Calculated properties

## orthorhombic rhodium tin antimonide (Rh2SnSb) (Pmn2_1, orthorhombic)
r2SCAN results
N(EF) with SOC: 0.17 per eV per atom

## tetragonal intermetallic YPt6Al (P4/mmm, tetragonal)
r2SCAN results
N(EF) with SOC: 0.70 per eV per atom
atomization energy per atom with SOC: 5.66 eV atom⁻¹

## tetragonal actinium osmium silicide (AcOs2Si2) (I4/mmm, tetragonal)
r2SCAN results
N(EF) with SOC: 0.37 per eV per atom

## monoclinic intermetallic Nb3AuSn (P2_1/m, monoclinic)
r2SCAN results
N(EF) with SOC: 0.54 per eV per atom

## cubic intermetallic TiNiPtGa (F-43m, cubic)
r2SCAN results
N(EF) with SOC: 0.77 per eV per atom

## Sr2SnBi4 (P-4m2)
r2SCAN+rVV10 results
N(EF) with SOC: 0.38 per eV per atom

## Nb12PtSn3 (Pmmm)
r2SCAN results
N(EF) with SOC: 1.03 per eV per atom

## tetragonal intermetallic V8W (I4/mmm, tetragonal)
r2SCAN results
N(EF) with SOC: 1.32 per eV per atom
atomization energy per atom with SOC: 4.98 eV atom⁻¹

## monoclinic cobalt vanadium telluride (CoVTe2) (P2_1/c, monoclinic)
r2SCAN+rVV10 results
N(EF) with SOC: 0.26 per eV per atom

## tetragonal vanadium antimonide (V2Sb) (I4/mmm, tetragonal)
r2SCAN results
N(EF) with SOC: 0.38 per eV per atom

## PtSi (Cmcm)
r2SCAN results
N(EF) with SOC: 0.30 per eV per atom
atomization energy per atom with SOC: 5.49 eV atom⁻¹

## monoclinic intermetallic TiTaNb4 (C2/m, monoclinic)
r2SCAN results
N(EF) with SOC: 1.58 per eV per atom
atomization energy per atom with SOC: 6.24 eV atom⁻¹

## monoclinic scandium gallium telluride (Sc6GaTe5) (C2/m, monoclinic)
r2SCAN+rVV10 results
N(EF) with SOC: 0.55 per eV per atom

## cubic rhodium gallium antimonide (RhGaSb) (F-43m, cubic)
r2SCAN results
N(EF) with SOC: 0.36 per eV per atom

## tetragonal titanium tungsten iron boride (Ti2WFe5B2) (P4/mbm, tetragonal)
r2SCAN results
N(EF) with SOC: 0.08 per eV per atom
atomization energy per atom with SOC: 5.47 eV atom⁻¹

## tetragonal intermetallic TaPd5Au2 (I4/mmm, tetragonal)
r2SCAN results
N(EF) with SOC: 0.37 per eV per atom

## orthorhombic intermetallic Ti6TaSn (Amm2, orthorhombic)
r2SCAN results
N(EF) with SOC: 1.06 per eV per atom

## rhombohedral intermetallic La2Au6Ga3 (R-3c, rhombohedral)
r2SCAN results
N(EF) with SOC: 0.48 per eV per atom

## tetragonal intermetallic Yb2Cu2In (P4/mbm, tetragonal)
r2SCAN results
N(EF) with SOC: 1.86 per eV per atom

## cubic ytterbium thallium nitride (Yb3TlN) (Pm-3m, cubic)
r2SCAN results
N(EF) with SOC: 3.85 per eV per atom

## orthorhombic NiSbAs (Pmn2_1, orthorhombic)
r2SCAN results
N(EF) with SOC: 0.43 per eV per atom

## tetragonal intermetallic Au2Zn2In (I4/mmm, tetragonal)
r2SCAN results
N(EF) with SOC: 0.33 per eV per atom

## VPd8Pt2 (C2/m)
r2SCAN results
N(EF) with SOC: 1.02 per eV per atom

## orthorhombic intermetallic Sc2PtAl (Pmm2, orthorhombic)
r2SCAN results
N(EF) with SOC: 0.36 per eV per atom
atomization energy per atom with SOC: 5.08 eV atom⁻¹